According to r²SCAN, Cd at the Ag position in silver mercury oxide (Ag2HgO4) (I41/a) (1 in 8) has a computed HOMO-LUMO gap of 0.242 eV. According to PET-OMat-S (machine-learned potential), Sb at the Ga position in MAX-phase GaTi2N (1 in 8) has an energy of substitution of 0.41 eV. According to HSE06, Mn at the Ni position (site 4 of 5) in Co2Pd7Ni5 intermetallic (P3m1) (20% Mn) has a density of electronic states g(E) within roughly 0.4 eV on either side of the Fermi level of 0.501 states/eV per atom, a spin polarization near the Fermi level of -42.57 %, a net magnetic moment of the simulation cell (spin only) of 13.46 μB and a largest on-site spin moment of 4.079 μB. At the r2SCAN+SOC level, a neutral Cu vacancy defect in IrCu2Al9 intermetallic (P4/mmm) (48-atom cell) shows a density of electronic states g(E) within roughly 0.4 eV on either side of the Fermi level of 0.320 states/eV per atom. According to r²SCAN, a neutral Hf vacancy defect in HfTiMnRh intermetallic (P4mm) (32-atom cell) has a density of electronic states g(E) within roughly 0.4 eV on either side of the Fermi level of 0.453 states/eV per atom, a spin polarization near the Fermi level of -36.83 %, a net magnetic moment of the simulation cell (spin only) of 2.937 μB and a largest on-site spin moment of 1.325 μB. According to r²SCAN, Ga at the Co position in cobalt palladium germanide (CoPdGe4) (R-3m) (1 in 4) has an energy of substitution of 1.28 eV. At the MS-PBEl level, CrRh5 intermetallic (Cm) shows a computed Eg of 0.00 eV. According to HSEsol, a neutral N interstitial in Yb5Ag3 (Fmmm) (32-atom cell) has a density of electronic states g(E) within roughly 0.4 eV on either side of the Fermi level of 0.481 states/eV per atom. According to r2SCAN+D3(BJ)-ATM+SOC, Sc6Ge2PTe3(010) (C2/m) (17.7 Å film) has a density of electronic states g(E) within roughly 0.2 eV on either side of the Fermi level of 0.351 states/eV per atom. According to PBEsol, Ni2Ta2GeSi (Pmc21) has a density of electronic states g(E) within roughly 0.4 eV on either side of the Fermi level of 0.556 states/eV per atom, a shear modulus (VRH average) of 93.17 GPa, a VRH-averaged elastic modulus E of 246.1 GPa, a Poisson's ratio (Voigt–Reuss–Hill average) of 0.321, an aggregate compressional wave velocity VP of 5.444 km/s and an isotropic aggregate VS of 2.798 km/s. At the r²SCAN level, the (100) surface of HoVO4 (I41/amd) (3.6 Å film) shows a surface formation energy of 0.45 J/m2. According to r²SCAN, a neutral C interstitial in RuCu4Al10 (I4/mmm) (30-atom cell) has a density of electronic states g(E) within roughly 0.4 eV on either side of the Fermi level of 0.273 states/eV per atom. According to TM, a (100) film of Ba2Ag (about 12 Å thick, with Cd for the outermost Ag) has a density of electronic states g(E) within roughly 0.2 eV on either side of the Fermi level of 1.173 states/eV per atom. According to rVV10, PbPo(001) (Fm-3m) (16.4 Å film) has an electron affinity χ of 4.24 eV. At the PBEsol level, the (11-20) surface of InCdTiCl6 (P312) (6.6 Å film) shows a net magnetic moment μ of 0.11 μB/atom. At the r²SCAN level, thallium nickel platinum bromide (Tl4NiPtBr8) (I4/mmm) shows a formation enthalpy of -0.83 eV atom⁻¹. At the PBEsol level, a neutral Zn vacancy defect (site 1 of 2) in BaZn2Al intermetallic (R3m) (32-atom cell, from the pure elements) shows a formation energy of 0.80 eV. At the LDA level, KHfTe2 (R3m) shows a density of electronic states g(E) within roughly 0.4 eV on either side of the Fermi level of 0.493 states/eV per atom. According to vdW-DF-C09, Si at the Sb position (next to 3 Al and 1 Ga) in gallium aluminum antimonide (Ga5Al3Sb8) (Cmm2) (1 in 16) (remark: doubtful: it includes the strain energy of another functional's geometry) has an energy of substitution of 0.86 eV. At the LDA level, YGeS(100) (I4/mmm) (5.6 Å film) shows a WF of 4.39 eV. According to LDA+U, a (0001) film of Li2NiO2 (about 10 Å thick, with Ag for the outermost Li) has a largest on-site spin moment of 1.689 μB. At the LDA level, Ni at the Pd position in PdCu7 intermetallic (Fm-3m) (1 in 4) shows a density of electronic states g(E) within roughly 0.4 eV on either side of the Fermi level of 0.290 states/eV per atom. According to rVV10, Mn substituting for Si in 1T-SiTe2 (P-3m1) (1 in 9) (remark: doubtful) has a density of electronic states g(E) within roughly 0.4 eV on either side of the Fermi level of 0.501 states/eV per atom and a net magnetic moment of the simulation cell (spin only) of 2.541 μB. At the r²SCAN level, Cl substituting for S in β-HgS (F-43m) (6.25% Cl) shows a lattice constant a of 5.966 Å, an avg. dopant–NN distance (4 neighbors) of 2.904 Å and a relative change in mean atomic volume of 1.912 %.